Simulation summary

r2SCAN+rVV10 run on LaOCl(001) grown on Na4OI2(001) finished: work of separation (WoS) = 0.166 J/m^2, minimum interfacial distance = 3.28 angstrom, interfacial dipole energy = 0.171 eV
r2SCAN+rVV10 with HSE06 band edges run on NaCl(100)/Bi2In4S9(100) heterostructure finished: valence band lineup (NaCl measured from Bi2In4S9) = -1.09 eV, conduction band lineup (NaCl measured from Bi2In4S9) = 3.29 eV
DFT (PBEsol) run on W4Re (I4/mmm, No. 139) finished: formation energy per atom = 0.1 eV/atom
r2SCAN+rVV10 with HSE06 band edges run on Li2Te(111)/CaI2(0001) heterostructure, lattice match 2 finished: valence band lineup (Li2Te measured from CaI2) = 2.57 eV, conduction band lineup (Li2Te measured from CaI2) = 1.21 eV
r2SCAN meta-GGA run on Pt3InSn (R-3m, No. 166), (10-17)-oriented surface finished: surface energy = 1.2 J/m^2
r2SCAN+rVV10 with HSE06 band edges run on CuCl(110)/Y3TaO7(100) heterostructure, lattice match 2 finished: valence band lineup (CuCl measured from Y3TaO7) = 1.63 eV, conduction band lineup (CuCl measured from Y3TaO7) = -1.07 eV
r2SCAN meta-GGA run on Hf3InO (Pm-3m, No. 221) (remark: the crystal is unstable) finished: exothermicity of the reaction with Mg(s) = 1.65 eV per Mg atom
r2SCAN+rVV10 run on BaAg5(10-10) grown on AlN(10-10), lattice match 2 (remark: this method failed a lab check: work of separation) finished: work of separation (WoS) = 1.39 J/m^2
r2SCAN+rVV10 run on HfS3 on MoO3 (remark: unreliable, as it has next to no gap) finished: interlayer binding energy = 10.7 meV Å⁻², separation between the two sheets = 2.98 angstrom, interface dipole potential step = -0.594 eV
r2SCAN+rVV10 with HSE06 band edges run on I4/mmm In(101) on Fm-3m LiF(100) (remark: this method failed a lab check: a barrier's change between two metals on one substrate) finished: n-SBH = 5.96 eV, p-SBH = 5.89 eV
r2SCAN+rVV10 with HSE06 band edges run on NaBr(110)/ScAlN2(010) [wurtzite (10-10)] heterostructure finished: valence band lineup (NaBr measured from ScAlN2) = -2.75 eV, conduction band lineup (NaBr measured from ScAlN2) = -1.62 eV
r2SCAN meta-GGA run on Ta3C2 (P-3m1, No. 164) finished: volume = 13 Å^3/atom
r2SCAN+rVV10 run on ZrPtGe(001) grown on AlN(10-10) (remark: this method failed a lab check: work of separation) finished: work of separation (WoS) = 2.20 J/m^2
r2SCAN+rVV10 run on Ta6CN2 (Pbcn, No. 60) finished: formation energy per atom = -1.0 eV/atom
r2SCAN+rVV10 run on Sc2C(01-11) grown on cubic ZnS(110) finished: minimum interfacial distance = 2.04 angstrom, interfacial dipole energy = -0.927 eV
r2SCAN meta-GGA run on HfRe3CoIr3 (P-6m2, No. 187) finished: bulk modulus K = 301 GPa
r2SCAN+rVV10 with HSE06 band edges run on Fm-3m MgO(100) on Fm-3m Li2S(111) finished: valence band lineup (MgO measured from Li2S) = -1.12 eV, conduction band lineup (MgO measured from Li2S) = 1.25 eV
r2SCAN meta-GGA run on LuB3 (Pbam, No. 55) finished: volume = 11 Å^3/atom
r2SCAN+rVV10 with HSE06 band edges run on BaF2(111)/tetragonal ZrO2(001) heterostructure, lattice match 3 finished: valence band lineup (BaF2 measured from ZrO2) = -2.58 eV, conduction band lineup (BaF2 measured from ZrO2) = 0.563 eV
r2SCAN+rVV10 with HSE06 band edges run on Fd-3m La2Sn2O7(100) on P63mc GaN(11-20) finished: valence band lineup (La2Sn2O7 measured from GaN) = -0.998 eV, conduction band lineup (La2Sn2O7 measured from GaN) = 0.243 eV
r2SCAN+rVV10 run on TiSe2(0001) grown on cubic ZnS(110) finished: minimum interfacial distance = 3.45 angstrom, interfacial dipole energy = 0.0258 eV
r2SCAN meta-GGA run on NbC/InAs(110) Schottky contact finished: interface energy = 1.01 J/m^2
DFT (PBEsol) run on Co3GaC (Pm-3m, No. 221) finished: volume = 10 Å^3/atom
r2SCAN+rVV10 with HSE06 band edges run on HfSiO4(100)/Pd3P2S8(0001) heterostructure finished: valence band lineup (HfSiO4 measured from Pd3P2S8) = -1.05 eV, conduction band lineup (HfSiO4 measured from Pd3P2S8) = 3.71 eV
r2SCAN+rVV10 run on CdCl2(0001) grown on MgAl2Se4(0001) finished: work of separation (WoS) = 0.216 J/m^2, minimum interfacial distance = 3.81 angstrom, interfacial dipole energy = -0.0472 eV
r2SCAN meta-GGA run on CsK3Ge9 (I4mm) finished: bulk modulus K = 14 GPa
r2SCAN+rVV10 with HSE06 band edges run on F-43m GaSb(110) on R-3m RbHoSe2(10-14) (remark: 4f levels left out) finished: valence band lineup (GaSb measured from RbHoSe2) = 1.14 eV, conduction band lineup (GaSb measured from RbHoSe2) = -0.814 eV
r2SCAN meta-GGA run on α-cristobalite silica finished: elastic shear modulus = 43 GPa, modulus of elasticity in tension = 65 GPa [lab value: shear modulus 39.1 GPa (α-cristobalite, 298 K, isotropic average), Young's modulus 65 GPa (low cristobalite, 296 K)]
r2SCAN+rVV10 run on Co2MnSi(110) grown on MnPt(110) finished: work of separation (WoS) = 4.07 J/m^2, minimum interfacial distance = 2.33 angstrom, Φ(Co2MnSi) − Φ(MnPt) = 0.198 eV
r2SCAN+rVV10 run on R-3m CdCl2(0001) on P63/mmc MoTe2(0001) finished: work of separation (WoS) = 0.212 J/m^2, minimum interfacial distance = 3.66 angstrom, interfacial dipole energy = -0.0548 eV
r2SCAN+rVV10 run on Ni2Si(001) grown on AlSb(110) finished: minimum interfacial distance = 2.39 angstrom, interfacial dipole energy = 0.138 eV
r2SCAN meta-GGA run on Sc2B2O (Amm2, No. 38) finished: mass density = 3.44 g/cc, E_hull (compound itself excluded from the hull) = 314 meV atom⁻¹, cohesive energy = 6.22 eV/atom, Fermi-level density of states = 0.31 per eV per atom